First-principles data

Formula, Symmetry, System, Functional, Tensile surface stress averaged over directions [N/m]
Cu2Mn3O8, C2/m, "(110) surface, ending in O over O and Cu", r²SCAN+U, 1.1